DFT results

| crystal | space group | system | functional | remark | result |
|---|---|---|---|---|---|
| alpha-SnSe | Pnma | - | r²SCAN+rVV10 | - | spontaneous polarisation 0.0 μC/cm² |
| In2SnTe4 | I-4, #82 | holes | HSE06+SOC | - | Seebeck coefficient at 900 K (doping 1e+18 per cm³) 100 μV/K; Seebeck coefficient at 900 K (doping 1e+19 per cm³) 467 μV/K; Seebeck coefficient at 900 K (doping 1e+20 per cm³) 313 μV/K; Seebeck coefficient at 900 K (doping 1e+21 per cm³) 126 μV/K |
| Ba2YInSe5 | Cmc21, #36 | holes | HSE06+SOC | - | Seebeck coefficient at 900 K (doping 1e+18 per cm³) 664 μV/K; Seebeck coefficient at 900 K (doping 1e+19 per cm³) 467 μV/K; Seebeck coefficient at 900 K (doping 1e+20 per cm³) 274 μV/K; Seebeck coefficient at 900 K (doping 1e+21 per cm³) 107 μV/K |
| Mg3Sb2 | P-3m1, #164 | - | r²SCAN+SOC | The undoped crystal's own electrons and holes change the coefficient by 10 μV/K or more up to 10¹⁸ per cm³ at 600 K and up to 10¹⁹ at 900 K, and the second set's often at heavier doping and lower temperature too. Those values, of which some even have their sign reversed, hang on the gap, and on giving electrons and holes the same relaxation time. r2SCAN usually makes a gap too narrow. HSE06 gives these bands a gap of 0.48 eV | undoped Seebeck coefficient with scattering by density of states (300 K) 393 μV/K; undoped Seebeck coefficient with scattering by density of states (600 K) 170 μV/K; undoped Seebeck coefficient with scattering by density of states (900 K) 88 μV/K |
| SrYSi4N7 | P63mc, #186 | electrons | r²SCAN+SOC | - | Seebeck coefficient at 300 K (doping 1e+18 per cm³) -398 μV/K; Seebeck coefficient at 300 K (doping 1e+19 per cm³) -208 μV/K; Seebeck coefficient at 300 K (doping 1e+20 per cm³) -74 μV/K; Seebeck coefficient at 300 K (doping 1e+21 per cm³) -33 μV/K |
| LiCdBO3 | P-1 | - | HSE | - | electronic permittivity 2.98; refractive index 1.73; birefringence 0.089; reflectance below the gap 0.071; electronic polarisability 6.25 Å³ per formula unit |
| DySBr | Pmmn, #59 | at T = 600 K | r²SCAN+rVV10 | - | lattice thermal conductivity (a) 2.1 W/(m K) |
| CaAg2SiSe4 | I222, #23 | - | r²SCAN and r²SCAN+rVV10 | - | static dielectric constant 15.2 |